Calculated properties

## a single Sn adatom at a close-packed step of Ta(110)
transition-state theory on RPBE with PBEsol's prefactor results
remark: the same calculation in r2SCAN+rVV10 missed its lab check on barriers; the prefactor is assumed, and may be tenfold off
rate per path of descending the step by exchange (25 °C): 4.6 s⁻¹
rate per path of descending the step by exchange (100 °C): 930 s⁻¹
rate per path of descending the step by exchange (250 °C): 390000 s⁻¹
rate per path of descending the step by exchange (400 °C): 1.1e+07 s⁻¹